Relaxed structures from a DFT study of interstitial Ni at the P core of the 30° Shockley partial in InP (F-43m)

They can include metastable forms and reference structures, such as a clean host or a free molecule. Learned potentials proposed many of the starting structures, and made any amorphous part.

The defect in the dipole's cell (In288NiP288), relaxed in r2SCAN:
577
Lattice="22.3452 -20.4671 0.9988 21.172 20.4671 -0.9253 0 0 16.707" pbc="T T T"
P 13.003 9.79 -0.398
In 27.55 7.216 -0.258
P 27.513 9.772 -0.261
In 15.431 10.63 -0.271
In 29.907 10.641 -0.348
P 17.892 6.388 -0.22
P 25.143 6.372 -0.196
In 20.312 7.224 -0.189
P 20.281 9.779 -0.205
In 22.695 10.622 -0.205
P 15.462 13.192 -0.247
P 22.694 13.178 -0.167
In 17.886 14.04 -0.173
In 25.101 14.021 -0.209
In 17.96 3.836 -0.144
In 25.219 3.817 -0.134
P 17.957 16.598 -0.08
P 25.127 16.573 -0.13
In 20.378 17.466 -0.065
In 15.868 0.444 0.03
In 22.939 0.413 0.027
P 13.534 -0.477 0.12
In 27.995 -2.977 0.238
In 13.544 -3.033 0.281
P 30.527 -7.23 0.399
P 32.973 -3.741 0.371
In 11.179 -6.581 0.466
In 32.947 -6.321 0.489
P 11.227 -4.068 0.461
P 8.735 -7.284 0.609
In 6.344 -3.026 0.702
In 35.414 -2.926 0.85
P 6.4 -0.469 0.793
In 4.078 0.46 0.993
P 42.954 -0.443 1.091
In 40.562 0.425 1.164
P 4.404 2.99 1.246
P 35.619 -0.394 1.279
In 6.861 3.777 1.401
P 6.927 6.35 1.447
P 10.038 -0.682 1.523
In 35.928 3.887 1.518
P 35.97 6.438 1.555
In 9.356 7.195 1.64
P 33.523 3.128 1.688
In 31.147 7.287 1.699
P 31.13 9.833 1.724
In 11.792 10.669 1.674
P 11.851 2.925 1.767
P 14.236 6.38 1.774
P 28.763 6.386 1.825
P 16.647 9.781 1.828
In 26.311 10.623 1.834
In 14.274 3.824 1.867
In 28.827 3.825 1.888
P 21.524 6.375 1.906
In 16.663 7.224 1.858
In 23.936 7.22 1.893
P 23.903 9.776 1.88
In 19.068 10.626 1.882
P 19.082 13.183 1.918
P 26.303 13.179 1.868
In 21.496 14.031 1.93
P 31.263 -0.452 1.978
P 19.182 2.975 1.96
P 26.428 2.969 1.959
In 21.595 3.82 1.972
P 21.545 16.587 2.02
In 23.955 17.434 1.978
P 24.174 -0.441 2.112
In 12.259 0.415 2.123
In 19.345 0.425 2.136
In 26.575 0.416 2.073
P 16.944 -0.426 2.186
P 19.534 -17.483 2.299
In 21.943 -16.623 2.257
P 22.006 -14.064 2.338
In 24.419 -13.212 2.348
In 21.994 -6.393 2.342
P 21.927 -3.838 2.264
In 17.097 -2.98 2.295
In 24.34 -2.992 2.273
In 33.508 0.661 2.331
In 17.201 -13.193 2.397
P 24.445 -10.652 2.377
P 17.202 -10.638 2.423
In 19.61 -9.794 2.376
In 26.864 -9.802 2.425
P 19.582 -7.238 2.356
P 26.855 -7.245 2.39
In 14.749 -6.402 2.439
P 14.703 -3.845 2.398
P 29.231 -3.836 2.359
In 9.96 -3.12 2.444
In 31.651 -2.948 2.395
In 29.277 -6.392 2.465
P 31.726 -10.694 2.573
In 12.375 -9.82 2.56
P 12.354 -7.269 2.597
P 34.16 -7.222 2.605
In 7.529 -6.431 2.704
In 7.925 0.322 2.668
In 36.594 -6.4 2.83
P 7.548 -3.876 2.758
P 36.655 -3.84 2.92
In 39.101 -3.009 3.016
P 2.948 -0.478 3.066
P 39.37 -0.46 3.236
In 0.573 0.435 3.15
In 36.979 0.375 3.349
P 8.021 2.775 3.506
P 37.102 2.959 3.57
P 10.566 6.272 3.748
In 34.775 7.269 3.661
In 10.5 3.667 3.806
In 32.381 3.987 3.804
P 32.345 6.516 3.791
In 12.985 7.195 3.845
P 12.998 9.774 3.781
In 29.924 10.661 3.823
In 27.557 7.236 3.914
P 27.524 9.792 3.914
In 15.424 10.63 3.906
P 15.45 13.195 3.931
P 15.522 2.971 3.979
P 30.037 2.968 3.963
In 17.95 3.816 4.032
In 25.218 3.822 4.038
P 17.886 6.373 3.956
P 25.152 6.379 3.978
In 20.306 7.219 3.989
P 20.283 9.777 3.97
In 22.698 10.626 3.972
P 22.707 13.186 4.008
In 17.875 14.038 4.01
In 25.117 14.039 3.971
In 30.122 0.389 4.106
P 22.815 2.97 4.067
P 17.937 16.596 4.111
P 25.158 16.604 4.053
In 20.357 17.46 4.121
P 27.731 -0.45 4.199
P 20.581 -0.438 4.209
In 15.651 0.425 4.236
In 22.975 0.419 4.191
P 23.147 -17.478 4.341
In 20.717 -2.99 4.347
In 18.322 -16.629 4.397
In 25.578 -16.625 4.35
P 25.625 -14.062 4.441
In 20.799 -13.211 4.433
P 23.207 -7.245 4.438
In 18.376 -6.394 4.446
P 18.315 -3.84 4.376
P 25.562 -3.845 4.381
In 27.982 -2.992 4.422
P 13.209 -0.429 4.361
P 18.391 -14.066 4.472
In 28.038 -13.201 4.486
P 20.814 -10.651 4.463
P 28.091 -10.64 4.525
In 16.001 -9.798 4.522
In 23.228 -9.803 4.462
P 15.973 -7.246 4.51
In 25.626 -6.4 4.467
P 32.988 -3.726 4.544
In 13.467 -2.981 4.463
P 13.602 -10.655 4.615
In 30.52 -9.791 4.635
P 30.532 -7.219 4.573
In 11.111 -6.353 4.658
In 32.952 -6.308 4.661
P 11.049 -3.761 4.665
P 8.73 -7.252 4.782
In 6.391 -2.999 4.884
P 6.927 -0.463 4.881
Ni 6.32 1.653 4.943
In 35.455 -2.967 5.02
In 4.188 0.336 5.136
In 33.594 0.655 5.13
P 42.882 -0.447 5.286
In 40.493 0.429 5.369
P 4.496 2.96 5.401
P 35.841 -0.47 5.482
P 6.947 6.495 5.607
In 35.955 3.895 5.675
In 6.936 3.999 5.694
P 35.98 6.444 5.736
In 9.41 7.241 5.806
In 11.805 10.691 5.846
P 33.567 3.106 5.861
In 31.14 7.299 5.896
P 31.127 9.844 5.904
P 11.839 2.893 5.957
In 14.273 3.796 6.042
In 28.815 3.831 6.029
P 14.23 6.361 5.955
P 28.757 6.391 5.997
In 16.658 7.217 6.031
P 16.648 9.777 6.001
In 26.31 10.62 6.011
P 19.19 2.976 6.132
P 26.418 2.971 6.131
In 21.602 3.821 6.147
P 21.527 6.375 6.081
In 23.939 7.22 6.066
P 23.902 9.776 6.057
In 19.07 10.623 6.056
P 19.089 13.181 6.091
P 26.298 13.175 6.051
In 21.503 14.035 6.104
P 31.47 -0.379 6.181
P 21.555 16.593 6.192
In 23.962 17.452 6.164
P 16.965 -0.435 6.278
P 24.148 -0.445 6.303
In 19.36 0.425 6.269
In 26.538 0.416 6.273
In 21.935 -16.62 6.432
P 21.924 -3.84 6.449
In 17.097 -2.988 6.45
P 19.522 -17.481 6.476
P 22.006 -14.061 6.516
In 24.421 -13.205 6.531
P 19.581 -7.237 6.54
In 21.993 -6.395 6.523
P 14.704 -3.854 6.521
P 29.258 -3.812 6.533
In 24.336 -2.995 6.455
In 17.209 -13.189 6.573
P 17.204 -10.635 6.606
P 24.448 -10.646 6.555
In 19.612 -9.793 6.557
In 26.866 -9.793 6.605
P 26.865 -7.233 6.567
In 14.755 -6.409 6.595
In 29.29 -6.374 6.641
In 31.681 -2.903 6.571
In 12.082 0.403 6.562
P 31.738 -10.66 6.747
In 12.374 -9.822 6.694
P 12.357 -7.272 6.684
P 34.163 -7.206 6.78
In 7.523 -6.442 6.889
In 9.902 -3.059 6.879
In 36.597 -6.395 7.019
P 7.513 -3.892 6.967
P 36.645 -3.839 7.128
In 39.084 -2.991 7.206
P 2.986 -0.454 7.222
In 7.661 0.58 7.171
In 0.597 0.438 7.277
P 39.312 -0.439 7.46
In 36.92 0.455 7.603
P 9.892 -0.589 7.717
P 8.176 3.051 7.723
P 37.104 3.009 7.759
In 34.762 7.28 7.835
P 10.602 6.361 7.934
In 10.639 3.79 8.006
In 32.366 3.904 7.951
P 32.353 6.458 7.956
In 13.021 7.242 8.025
P 13.015 9.81 7.956
In 29.907 10.648 8.003
P 29.999 3.002 8.127
P 17.897 6.39 8.131
In 27.55 7.218 8.095
P 20.286 9.784 8.148
P 27.514 9.776 8.091
In 15.444 10.642 8.084
In 22.7 10.629 8.149
P 15.469 13.201 8.107
In 30.177 0.454 8.21
P 15.558 2.98 8.153
P 22.812 2.967 8.247
In 17.971 3.838 8.203
In 25.219 3.818 8.219
P 25.144 6.374 8.157
In 20.316 7.228 8.164
P 22.701 13.186 8.188
In 17.892 14.046 8.183
In 25.108 14.035 8.15
P 25.138 16.592 8.236
P 27.784 -0.433 8.345
P 17.961 16.603 8.276
In 20.382 17.47 8.299
P 20.535 -0.433 8.392
In 15.856 0.445 8.384
In 22.94 0.414 8.378
P 23.162 -17.477 8.502
In 25.606 -16.651 8.503
In 20.7 -2.985 8.523
P 13.518 -0.479 8.478
In 18.335 -16.619 8.581
P 25.642 -14.079 8.606
In 20.803 -13.207 8.611
P 20.821 -10.648 8.64
In 23.234 -9.799 8.642
P 23.216 -7.241 8.615
In 18.363 -6.39 8.624
In 25.633 -6.392 8.643
P 18.293 -3.833 8.553
P 25.576 -3.836 8.556
In 13.539 -3.033 8.632
In 27.996 -2.977 8.591
P 18.396 -14.058 8.651
In 28.047 -13.19 8.716
P 28.09 -10.633 8.709
In 15.986 -9.795 8.698
P 15.955 -7.238 8.689
P 32.975 -3.735 8.724
P 13.576 -10.63 8.789
In 30.522 -9.79 8.819
P 30.529 -7.219 8.752
In 11.171 -6.552 8.817
In 32.95 -6.313 8.842
P 11.208 -4.033 8.805
P 8.734 -7.276 8.957
In 6.349 -2.98 9.061
In 35.415 -2.922 9.203
P 6.413 -0.411 9.166
In 4.081 0.473 9.359
P 42.959 -0.439 9.455
In 40.566 0.427 9.521
P 35.62 -0.391 9.632
P 4.435 3.007 9.626
In 6.877 3.868 9.763
P 6.927 6.42 9.811
In 35.928 3.886 9.869
P 35.971 6.438 9.906
P 9.973 -0.618 9.961
P 33.523 3.129 10.041
In 9.371 7.226 9.995
In 31.146 7.287 10.05
In 11.8 10.685 10.027
P 11.927 2.934 10.119
P 14.256 6.393 10.131
P 31.13 9.833 10.073
In 14.331 3.836 10.222
In 28.827 3.825 10.24
P 28.763 6.386 10.177
In 16.679 7.236 10.213
In 23.938 7.223 10.246
P 16.659 9.793 10.182
P 23.905 9.78 10.234
In 19.079 10.636 10.236
In 26.313 10.625 10.187
P 26.307 13.182 10.223
P 31.262 -0.451 10.332
P 19.186 2.977 10.313
P 26.427 2.969 10.312
In 21.599 3.822 10.325
P 21.526 6.378 10.259
P 19.093 13.194 10.273
In 21.508 14.045 10.286
In 23.977 17.468 10.348
In 26.575 0.415 10.426
P 21.566 16.603 10.379
P 16.949 -0.427 10.531
P 24.175 -0.441 10.464
In 12.248 0.412 10.483
In 19.348 0.427 10.486
P 19.538 -17.481 10.65
In 21.948 -16.621 10.601
P 21.927 -3.838 10.616
In 17.099 -2.981 10.645
In 24.34 -2.992 10.627
P 22.011 -14.063 10.69
In 17.202 -13.193 10.748
In 24.428 -13.218 10.698
P 24.448 -10.656 10.73
In 19.611 -9.794 10.728
P 19.583 -7.238 10.708
P 26.854 -7.239 10.748
In 21.995 -6.393 10.695
P 14.706 -3.849 10.743
P 29.231 -3.834 10.714
In 31.651 -2.947 10.749
In 33.507 0.663 10.685
P 17.203 -10.638 10.775
In 26.862 -9.795 10.79
In 14.753 -6.406 10.789
In 29.278 -6.389 10.821
In 9.958 -3.091 10.798
P 31.731 -10.669 10.93
In 12.375 -9.819 10.906
P 12.356 -7.268 10.936
P 34.164 -7.209 10.958
In 7.531 -6.426 11.053
P 7.555 -3.872 11.101
In 7.826 0.439 11.125
In 36.599 -6.392 11.184
P 36.656 -3.834 11.274
In 39.102 -3.005 11.371
P 2.978 -0.439 11.453
In 0.59 0.437 11.512
P 39.369 -0.456 11.59
In 36.979 0.377 11.703
P 8.149 2.921 11.801
P 37.102 2.961 11.922
In 34.775 7.268 12.011
In 10.603 3.733 12.133
P 10.59 6.317 12.101
P 32.344 6.517 12.143
P 13.008 9.793 12.134
In 32.38 3.988 12.157
In 13.007 7.22 12.199
In 29.925 10.656 12.173
P 15.541 2.974 12.344
P 30.036 2.969 12.316
P 17.893 6.377 12.313
P 25.151 6.378 12.331
In 20.312 7.224 12.344
In 27.557 7.233 12.267
P 20.288 9.782 12.325
P 27.525 9.789 12.266
In 15.433 10.642 12.26
In 22.702 10.632 12.326
P 15.455 13.204 12.284
In 25.124 14.049 12.325
P 22.814 2.971 12.422
In 17.965 3.82 12.391
In 25.217 3.822 12.392
P 22.715 13.192 12.363
In 17.88 14.044 12.363
P 25.19 16.611 12.406
In 22.976 0.419 12.543
In 30.122 0.389 12.46
P 17.942 16.601 12.464
In 20.363 17.465 12.475
P 20.582 -0.437 12.56
P 27.731 -0.45 12.553
In 15.671 0.426 12.584
P 23.136 -17.473 12.694
In 18.321 -16.628 12.747
In 25.556 -16.609 12.708
P 18.315 -3.84 12.728
P 25.562 -3.844 12.736
In 20.717 -2.989 12.699
P 13.237 -0.44 12.698
P 18.391 -14.064 12.824
P 25.633 -14.052 12.799
In 20.8 -13.21 12.784
P 20.814 -10.65 12.816
In 23.228 -9.803 12.815
P 23.207 -7.245 12.792
In 18.376 -6.395 12.799
In 25.625 -6.399 12.826
In 13.479 -2.992 12.813
In 27.982 -2.992 12.777
In 28.053 -13.195 12.889
P 28.091 -10.635 12.889
In 16.001 -9.8 12.874
P 15.974 -7.247 12.863
P 30.532 -7.216 12.93
P 32.988 -3.725 12.898
P 13.601 -10.655 12.963
In 30.52 -9.787 12.998
In 11.117 -6.37 13
In 32.952 -6.307 13.018
P 11.063 -3.781 12.998
P 8.732 -7.258 13.129
In 6.433 -2.999 13.238
P 6.736 -0.44 13.31
In 35.454 -2.966 13.374
In 4.293 0.426 13.492
In 33.593 0.656 13.483
P 42.884 -0.443 13.64
In 40.494 0.429 13.723
P 35.839 -0.468 13.835
P 4.449 2.98 13.778
In 6.888 3.812 13.878
In 35.955 3.896 14.028
P 6.938 6.376 13.963
P 35.978 6.445 14.089
P 33.567 3.107 14.214
In 9.368 7.209 14.16
In 31.139 7.298 14.25
In 11.794 10.678 14.201
P 11.851 2.892 14.304
P 14.232 6.365 14.31
P 31.126 9.842 14.257
In 14.279 3.801 14.403
In 28.815 3.831 14.383
P 21.527 6.375 14.436
P 28.757 6.39 14.351
In 16.659 7.22 14.386
In 23.939 7.218 14.42
P 16.649 9.78 14.355
P 23.901 9.773 14.41
In 19.071 10.627 14.41
In 26.31 10.614 14.363
P 19.092 13.185 14.444
P 26.299 13.167 14.401
P 31.47 -0.38 14.535
P 19.19 2.976 14.494
P 26.418 2.97 14.485
In 21.602 3.82 14.504
In 21.506 14.042 14.456
P 21.57 16.6 14.541
In 23.979 17.474 14.502
P 16.974 -0.436 14.631
In 19.367 0.425 14.623
In 26.537 0.416 14.627
P 24.146 -0.444 14.658
P 19.514 -17.479 14.828
In 21.923 -16.616 14.785
P 21.922 -3.839 14.803
In 17.1 -2.989 14.804
In 24.334 -2.993 14.809
P 22.002 -14.058 14.869
In 17.208 -13.189 14.925
In 24.416 -13.199 14.883
P 24.447 -10.642 14.909
In 19.611 -9.793 14.91
P 19.579 -7.237 14.894
P 26.865 -7.236 14.925
In 14.757 -6.413 14.949
In 21.991 -6.395 14.876
P 14.708 -3.858 14.877
P 29.258 -3.813 14.888
In 31.68 -2.904 14.926
In 12.126 0.398 14.883
P 17.203 -10.635 14.96
In 12.376 -9.83 15.045
In 26.869 -9.796 14.971
P 12.36 -7.283 15.032
In 29.289 -6.375 14.998
P 31.729 -10.684 15.101
P 34.159 -7.216 15.134
In 7.528 -6.463 15.24
In 9.936 -3.131 15.222
P 7.532 -3.919 15.32
In 36.593 -6.4 15.373
P 36.643 -3.843 15.48
P 3.006 -0.432 15.544
In 7.705 0.438 15.53
In 39.081 -2.992 15.558
In 0.611 0.434 15.628
P 39.308 -0.441 15.811
P 9.963 -0.655 16.001
In 36.917 0.455 15.957
P 8.091 2.948 15.994
P 37.101 3.01 16.113
In 34.762 7.281 16.19
In 10.559 3.736 16.322
In 32.366 3.904 16.305
P 10.573 6.318 16.28
P 32.353 6.459 16.31
In 12.992 7.217 16.374
P 15.543 2.978 16.519
P 30 3.002 16.481
In 30.177 0.455 16.564
P 22.812 2.966 16.603
P 20.534 -0.433 16.75
P 27.783 -0.433 16.699
P 23.138 -17.477 16.858
In 18.333 -16.618 16.937
In 25.559 -16.619 16.859
P 18.292 -3.833 16.91
P 25.574 -3.835 16.909
In 20.7 -2.986 16.878
P 18.393 -14.058 17.005
P 25.633 -14.062 16.963
In 20.8 -13.206 16.966
P 20.818 -10.647 16.994
In 23.23 -9.797 16.995
P 15.953 -7.237 17.046
P 23.214 -7.24 16.968
In 18.361 -6.39 16.979
In 25.631 -6.391 16.997
In 28.066 -13.239 17.05
P 28.093 -10.668 17.062
P 13.574 -10.629 17.146
In 15.984 -9.795 17.053
In 30.516 -9.804 17.171
